When a Ta<sub>W</sub> center (site 2 of 2) in trigonal W<sub>2</sub>Nb<sub>2</sub>S<sub>7</sub>Te (space group P3m1) (1 out of 6) is calculated with PET-MAD-S 1.6 (machine-learned potential) (remark: doubtful: it includes the strain energy of another functional's geometry), the substitution energy is -1.16 eV.
When a Ga<sub>In</sub><sup>0</sup> center (site 1 of 5) in monoclinic Ga<sub>3</sub>In<sub>5</sub>Te<sub>4</sub>Se<sub>4</sub> (space group Cm) (48-atom host supercell, chemical potentials taken from the elemental phases) is calculated with rVV10, the formation energy E<sub>f</sub> is 0.10 eV.
We ran HSE12 on a thin film exposing the (010) face of lutetium yttrium oxide LuYO<sub>4</sub> (film thickness ~7 Å, plane indexed on the ordered lattice, Sc replacing the outermost Lu atoms) and found that its ionisation energy is 5.69 eV.
We ran DFT-PBEsol on stannite HgCu<sub>2</sub>GeS<sub>4</sub>(100) (space group I-42m) (10.9 Å thick layer) and found that its specific surface energy is 0.75 J/m².
We ran hybrid DFT (HSE06) on Cu4SiGeS6 (space group P1) and found that its atomic volume is 18.1 Å³/atom.
When a Sn<sub>Al</sub> center (site 2 of 2) in orthorhombic gallium aluminum nitride Ga<sub>2</sub>Al<sub>3</sub>N<sub>5</sub> (space group Imm2) (1 out of 15) is calculated with DFT (r2SCAN), the lattice constant a is 3.147 Å, the lattice parameter b is 15.74 Å, the unit cell dimension c is 4.451 Å, the mean distance between the dopant and its 4 nearest neighbours is 2.074 Å and the volume change per atom is 2.101 %.
When a V<sub>Ni</sub><sup>0</sup> center in hexagonal barium nickel silicide BaNi<sub>2</sub>Si (space group P6<sub>3</sub>/mmc) (cell size N<sub>atoms</sub> = 32) is calculated with DFT (r2SCAN), the DOS within ~0.4 eV of E<sub>F</sub> is 0.649 states/eV per atom.
When monoclinic Co-Pt-Ni compound Co<sub>3</sub>Pt<sub>2</sub>Ni<sub>4</sub>(100) (space group C2/m) (11.4 Å thick layer) is calculated with DFT-PBEsol, the DOS within ~0.2 eV of E<sub>F</sub> is 1.254 states/eV per atom, the spin polarization near the Fermi level is -68.91 % and the largest on-site spin moment is 2.013 μ_B.
We ran DFT (LDA) on rhombohedral lithium lutetium telluride LiLuTe<sub>2</sub>(11-20) (space group R-3m) (6.3 Å thick layer) (remark: doubtful: it includes the strain energy of another functional's geometry) and found that its specific surface energy is 0.82 J/m².
When hexagonal yttrium nickel germanide YNi<sub>2</sub>Ge(10-10) (space group P6<sub>3</sub>/mmc) (7.0 Å thick layer) is calculated with DFT (LDA), the calculated E<sub>gap</sub> is 0.00 eV.
We ran rev-vdW-DF2 on a neutral F vacancy in BaGaSbF (space group P4/nmm) (32-atom cell, from the pure elements) (remark: doubtful: it includes the strain energy of another functional's geometry) and found that its formation energy E<sub>f</sub> is 5.94 eV.
We ran DFT (r2SCAN) on a V<sub>Tl</sub><sup>0</sup> center in trigonal potassium thallium gold telluride KTlAu<sub>2</sub>Te<sub>2</sub> (space group P-3m1) (cell size N<sub>atoms</sub> = 24) and found that its DOS within ~0.4 eV of E<sub>F</sub> is 0.120 states/eV per atom.
When trigonal AsSCl (space group P3m1) is calculated with TASK, the average electron effective mass is 0.68 m0.
We ran DFT (r2SCAN) on tetragonal lutetium cobalt germanide LuCo<sub>2</sub>Ge<sub>2</sub>(100) (space group I4/mmm) (7.7 Å thick layer) and found that its average nearest-neighbour interatomic distance is 2.407 Å, its film thickness (nucleus to nucleus) is 6.255 Å and its shortest interatomic distance is 2.263 Å.
When the (11-20) surface of PdNi6 (space group R-3m) (6.3 Å film) is calculated with DFT (LDA), the total magnetic moment per atom is 0.65 μB per atom.
When orthorhombic Mo-Ru-Al compound MoRuAl<sub>4</sub> (space group Cmmm) is calculated with LDA (VWN), the DOS within ~0.2 eV of E<sub>F</sub> is 0.904 states/eV per atom.
We ran DFT (LDA) on a C<sub>i</sub><sup>0</sup> center in orthorhombic Mg-Zr-Pt compound Mg<sub>3</sub>ZrPt<sub>2</sub> (space group Pmc2<sub>1</sub>) (cell size N<sub>atoms</sub> = 24) and found that its DOS within ~0.4 eV of E<sub>F</sub> is 0.431 states/eV per atom.
When Pd substituting for Pt (site 2 of 3) in Pt5Cu3 (space group R-3m) (20% Pd) is calculated with DFT (LDA), the DOS within ~0.4 eV of E<sub>F</sub> is 0.689 states/eV per atom.
When a P<sub>N</sub> center in hexagonal scandium aluminum nitride Sc<sub>3</sub>AlN<sub>2</sub> (space group P6<sub>3</sub>/mmc) (1 out of 16) is calculated with DFT-PBEsol, the DOS within ~0.4 eV of E<sub>F</sub> is 0.392 states/eV per atom.
When tetragonal vanadium hafnium tantalum oxide VHfTaO<sub>6</sub> (space group P4<sub>2</sub>nm) is calculated with DFT (r2SCAN), the calculated E<sub>gap</sub> is 0.72 eV.
We ran hybrid DFT (HSE06) on a Ba<sub>Sr</sub> center in tetragonal Sr-Pd-In-Sn compound Sr<sub>2</sub>PdIn<sub>2</sub>Sn<sub>4</sub> (space group I4/mmm) (1 out of 8) and found that its substitution energy is -0.27 eV.
We ran HSE12s on rhombohedral Au-Cu-Sn compound AuCuSn<sub>2</sub>(11-20) (space group R-3) (11.0 Å thick layer) and found that its WF is 4.44 eV.
We ran DFT (LDA) on tetragonal IrLaSbO (space group P4/nmm) and found that its DOS within ~0.2 eV of E<sub>F</sub> is 0.348 states/eV per atom.
When Ta substituting for Nb in NbRh4Al5 (space group P4/mmm) (1 in 4) is calculated with MACE-MPA-0 (machine-learned potential), the substitution energy is 0.18 eV.